DFT results

ordered SnSe1.5S0.5, vanadium dopant on a Sn site (next to 6 Se) in a sheet, 1 in 12 by r²SCAN => vacuum work function 6.35 eV
Fe2TeSe (R-3m), (11-20) surface, 3.6 Å film by RPBE (remark: doubtful) => vacuum work function 4.07 eV
monoclinic ordered Sc0.6Al0.4N (100) surface (C2/m, monoclinic), 4.4 Å film by PBEsol => vacuum work function 3.38 eV
monoclinic ordered NiGe0.5Si0.5 (010) surface (P2_1/m, monoclinic), 5.0 Å film by PBE => vacuum work function 4.61 eV